hybrid DFT (HSE06) gives Nb₂O₁₁Sr₆ (P1) a theoretical minimum direct band gap of 5.11 eV and a theoretical E_g (with SOC) of 5.05 eV.
r2SCAN+rVV10 predicts that Ba(OH)I·4H2O (P-1) has an energy above the ground-state hull of 0.0 meV/atom, a cohesive energy of 3.77 eV atom⁻¹, a D_calc of 3.07 g/cm3 and a formation energy with SOC of -1.336 eV atom⁻¹.